First-principles data

amorphous In-Ga-Zn oxide (In:Ga:Zn = 2:3:1), O atom (bonded to 1 In and 2 Ga; 2.77 Å from the defect) at an O vacancy holding one H (charge -1; as H on metal; the missing O was bonded to 2 In and 1 Ga; nearest metals Ga at 1.8 Å, In at 2.2 Å, In at 2.2 Å, Ga at 3.4 Å and In at 3.5 Å)
functional: LAK on r2SCAN geometries
remark: such values missed their lab check; a learned potential made the glass; it may ionize in a larger cell; metals trap two of the electrons, and in HSE06 such forms are almost never as stable as charge +1; includes a lasting rearrangement of the glass
quadrupole coupling C_Q of ¹⁷O: 4.54 MHz